Calculated properties

Within r2SCAN+rVV10 with HSE06 band edges, O on Te's site in Mg3CdTe4 (P-43m) (an ordered alloy) (remark: spin-orbit coupling matters here, and is left out; may be too deep; a charge may not be stable; the host's gap may be too narrow) is found to have a transition level above valence band (0/-1) of 2.50 eV and a transition level below conduction band (0/-1) of 0.25 eV. A nitrogen–magnesium defect pair (N_O–Mg_Zr) in monoclinic ZrO₂ (P2₁/c) (charge 0, spin 1/2, on the O site with 3 Zr at a mean 2.09 Å, about C1 symmetry, nucleus: Zr with 6 O at 2.05 to 2.31 Å and 1 N at 2.26 Å, 2.26 Å from the atom with the most spin) was studied in HSE06 (remark: the isotropic part is numerically unsure by about 3 MHz; the isotropic part lacks core polarization), where its isotropic ⁹¹Zr hyperfine coupling a equals 14.6 MHz. Within rev-vdW-DF2, SiHCl3 adsorbed on Si-terminated ZrSi2(021) (axes c < a < b) is found to have a shortest bond from adsorbate H to surface Zr of 2.27 Å, a Cl-Si bond length within the adsorbate of 2.04 Å and a Si-H bond length within the adsorbate of 1.49 Å. vacancy-compensated Mg-doped Pca2₁ Hf₀.₅Zr₀.₅O₂, Mg on 6.25% of cation sites and vacancies on 3.12% of O sites (epitaxial constraint: polar phase (001), biaxial strain 0%, orientation of lowest energy for this phase, 1 SQS, Hf₁₅Zr₁₅Mg₂O₆₂) was studied in HSE06 on r2SCAN+rVV10 geometries (remark: not checked against measurements), where its highest filled level relative to the polar Pca21 film's (aligned at the anions) equals 0.00 eV and its lowest empty level relative to the polar Pca21 film's (aligned at the anions) equals 0.00 eV. Carbon substituting for copper (C_Cu) in cuprite Cu₂O was studied in HSE06 (remark: spin-orbit coupling matters here, and is left out; a charge may not be stable), where its transition level above valence band (+2/+1) equals 0.18 eV and its transition level below conduction band (+2/+1) equals 1.85 eV. A vacancy–yttrium defect pair (V_O–Y_Zr) in HfZrO₄ (Pc) (atomically ordered alloy, global-minimum geometry for each charge state q) was studied in DD-r2SCAN (remark: not checked against measurements), where its lowest principal value of the elastic dipole (positive if it expands the crystal) (charge +1, Fermi level at the valence band top) equals 3.1 eV, its middle principal value of the elastic dipole (positive if it expands the crystal) (charge +1, Fermi level at the valence band top) equals 6.4 eV and its highest principal value of the elastic dipole (positive if it expands the crystal) (charge +1, Fermi level at the valence band top) equals 9.8 eV. Within r²SCAN, TaAl₃ (I4/mmm) (D0₂₂, uniaxial deformation normal to (001) with the transverse lattice clamped) is found to have a strain energy (at 1.2% tensile strain) of 2.1 meV/atom, a strain energy (at 3% tensile strain) of 12.6 meV/atom, a strain energy (at 6% tensile strain) of 47.7 meV/atom, a strain energy (at 9% tensile strain) of 101.3 meV/atom, a strain energy (at 12% tensile strain) of 169.7 meV/atom and a strain energy (at 15% tensile strain) of 249.2 meV/atom. Within HSE06, an aluminum–aluminum defect pair (Al_La–Al_La) in hexagonal La₂O₃ (P3̄m1) (charge +1, spin 1/2, about C1 symmetry, nucleus: La with 7 O at 2.35 to 2.81 Å, 2.81 Å from the atom with the most spin, mean of 2 alike) is found to have a net spin on the atom (in its Voronoi cell) of -0.005 electrons, a net p spin on the atom (in its PAW sphere) of -0.001 electrons and a net d spin on the atom (in its PAW sphere) of -0.002 electrons. Within RPBE//rev-vdW-DF2, the reaction Ir(hfac)(CO)2(g) → 5/6 IrF6(s) + 1/6 Ir(s) + 5 C(s) + 2 CO2(g) + HF(g) (hfac: hexafluoroacetylacetonate) (remark: this method missed its lab check, putting depositions too far uphill) is found to have an electronic reaction energy of 0.02 eV, a reaction free energy with each gas at 1 bar (200 °C) of -1.19 eV, a reaction free energy with each gas at 1 bar (300 °C) of -1.42 eV and a reaction free energy with each gas at 1 bar (400 °C) of -1.65 eV. Within r2SCAN+rVV10//rev-vdW-DF2, the reaction Cu(hfac)2(g) + SiH(CH3)3(g) → Cu(s) + Si(CH3)3(OC(CF3)(CHC(CF3)(O)))(g) + Hhfac(g) (Hhfac: hexafluoroacetylacetone (enol), hfac: hexafluoroacetylacetonate) (remark: this method missed its lab check, putting depositions too far uphill) is found to have an electronic reaction energy of -1.37 eV, a reaction free energy with each gas at 1 bar (200 °C) of -1.47 eV, a reaction free energy with each gas at 1 bar (300 °C) of -1.50 eV and a reaction free energy with each gas at 1 bar (400 °C) of -1.54 eV. amorphous indium tin zinc oxide (In:Sn:Zn = 1:1:1 in atomic ratio) with interstitial hydrogen (150-atom supercell, sample 3) was studied in HSE06 (relaxed in HSE06) (remark: a learned potential made the glass; the activation energy is too high, to judge by measurements on In-Ga-Zn oxides), where its long-range migration barrier from the deepest site (charge +1) equals 1.08 eV. Within HSE06, Nb on Mg's site in MgO (Fm-3m) (charge +2, spin 1/2, about D4h symmetry, nucleus: O with 1 Nb at 2.09 Å and 5 Mg at 2.15 to 2.17 Å, 2.09 Å from the atom with the most spin, mean of 4 alike) is found to have an isotropic ¹⁷O hyperfine coupling a of -1.49 MHz, an axial ¹⁷O hyperfine coupling b (A∥ = a + 2b) of -7.80 MHz, a quadrupole coupling eQVzz/h of ¹⁷O of 1.30 MHz, a field-gradient asymmetry η of 0.31, a net spin on the atom (in its Voronoi cell) of 0.056 electrons and a net p spin on the atom (in its PAW sphere) of 0.025 electrons. Within optB86b-vdW on r2SCAN geometries, vacancy-mediated migration of lanthanum in ScAl (Pm3̄m) (starting from an La_Al–V_Al pair, whose minimum-energy arrangement puts La on the Sc sublattice) (remark: the same calculation in r2SCAN missed its lab check; the whole cell distorts, so it may depend on the cell's size; may not be converged with the cell's size; an upper bound) is found to have an activation energy of diffusion at a fixed vacancy concentration of 1.84 eV. The ligand transfer F* + TiCl4 → Cl* + TiFCl3, which hands Cl to a top Sn atom (originally bonded to 6 F; already with 2 Cl in place of as many F) on SnF₄ (001) surface (A = 1.65 nm² per surface cell) was studied in r2SCAN+rVV10, where its length of the new Cl-Sn bond in the product equals 2.49 Å. Within r2SCAN on HSE06 geometries, Co on C's site in C (Fd-3m) (charge 0, spin 1/2, about C2v symmetry, nucleus: C with 4 C at 1.54 to 1.55 Å, 2.99 Å from the atom with the most spin, mean of 4 alike) is found to have a net spin on the atom (in its Voronoi cell) of 0.005 electrons. Within harmonic transition-state theory on rev-vdW-DF2, the reaction CN* → C* + N* on Al/Cu-terminated θ-CuAl2(101) (remark: this method missed its lab check on barriers; the surface itself rearranges; the saddle has no imaginary mode on a rigid slab) is found to have a log10 of the backward rate constant in s⁻¹ (300 °C, per site at unit coverages) of -5.0. Within binary-encounter-Bethe (BEB) theory on G0W0 levels//ωB97X-D3(BJ), gaseous HiPr-fmd (name: N,N'-diisopropylformamidine) (remark: not checked against measurements) is found to have an electron-impact ionization rate coefficient (Maxwellian electrons, kT = 2 eV) of 6.3e-16 m³/s, an electron-impact ionization rate coefficient (Maxwellian electrons, kT = 3 eV) of 4.9e-15 m³/s, an electron-impact ionization rate coefficient (Maxwellian electrons, kT = 5 eV) of 3.2e-14 m³/s and an electron-impact ionization rate coefficient (Maxwellian electrons, kT = 10 eV) of 1.7e-13 m³/s. Within r²SCAN, tungsten-doped TiO₂ in the anatase (I41/amd) structure (W on 6.25% of Ti sites, 1.8×10²¹ W atoms per cm³) (r2SCAN cell size and shape kept as before doping, periodically spaced neutral dopants, local point group -42m) (remark: not checked against measurements) is found to have a mean nearest-neighbor distance of W of 1.933 Å, a shortest nearest-neighbor distance of W of 1.926 Å, a longest nearest-neighbor distance of W of 1.948 Å, a displacement of W from the lattice site of 0.00 Å, a magnetic moment per dopant of 0.70 μB and a mean nearest-neighbor distance of the replaced atom in the undoped host of 1.951 Å. Within LDA on r2SCAN+rVV10 geometries, a free-standing (111) film of 5 cation layers cut from cubic (Fm-3m) HfO2 (with 4 H2O taken up on each face per 44 Å² cell) (remark: not checked against measurements; the film left that phase as it relaxed, and what it became depends on the search; sensitive to the arrangement of H) is found to have a magnitude of the difference between its faces' vacuum levels of 0.00 eV. the decomposition of adsorbed SiH₂N(C(CH₃)(NCH₃))(CH₃) to adsorbed N,N'-dimethylacetamidinate and adsorbed SiH₂ over the Co/Si-terminated (110) surface of CoSi₂ (Me-amd: N,N'-dimethylacetamidinate) was studied in harmonic transition-state theory on rev-vdW-DF2 (remark: this method missed its lab check on barriers), where its log10 of the forward rate constant in s⁻¹ (200 °C) equals 8.5, its log10 of the forward rate constant in s⁻¹ (300 °C) equals 9.4, its log10 of the forward rate constant in s⁻¹ (400 °C) equals 10.0 and its log10 of the backward rate constant in s⁻¹ (300 °C, per site at unit coverages) equals 6.8. A lithium–gold defect pair (Liᵢ–Au_Si) in Si-I (charge 0, spin 1, about C3v symmetry, nucleus: Si with 4 Si at 2.33 to 2.36 Å, 3.8 Å from the atom with the most spin, mean of 3 alike) was studied in DD-PBE0 on HSE06 geometries (remark: the ground state is unsure), where its net spin on the atom (in its Voronoi cell) equals 0.023 electrons. the formation of Ir(CO)₃* and Cl* from IrCl(CO)₃* on the Al/Ir-terminated IrAl(110) slab with H preadsorbed at an areal density of 7.8 nm⁻² (lateral cell area: 1.02 nm²) was studied in harmonic transition-state theory on optB88-vdW//rev-vdW-DF2 (remark: the same calculation in rev-vdW-DF2 missed its lab check on clean surfaces' barriers; a bond is so stretched that an adsorbate may be little more than its pieces; an adsorbed state may be short-lived; may be too fast, as any rise to the separated fragments isn't counted), where its log10 of the forward rate constant in s⁻¹ (200 °C) equals 10.2, its log10 of the forward rate constant in s⁻¹ (300 °C) equals 10.7 and its log10 of the forward rate constant in s⁻¹ (400 °C) equals 11.0. Ta on Ga's site in wurtzite GaN (P63mc) (charge +2) was studied in HSE06 (partly with r2SCAN force constants) + T-matrix (remark: not checked against measurements; the defect's scattering is probably a little low; a charged defect's resonance can depend on the cell's size; from a small supercell, whose images affect the defect strongly), where its lowest resonant phonon-scattering frequency (sharp or broad, from the scattering phase shifts) equals 3.6 THz. An In atom (bonded to 5 O; 3.89 Å from the defect) at an O vacancy (charge 0; the missing O was bonded to 3 In; nearest metals In at 1.7 Å, In at 1.8 Å, In at 2.1 Å, In at 3.5 Å and In at 3.8 Å) in a-In-Zn-O (cation ratio In:Zn = 5:1) was studied in r²SCAN (remark: not checked against measurements; a learned potential made the glass; it may ionize in a larger cell; with the core hole its sign may differ), where its initial-state In 1s binding-energy shift (relative to its element's mean in the defect-free film) equals 0.08 eV and its initial-state In 1s binding-energy shift (relative to the same atom without the defect) equals -0.14 eV.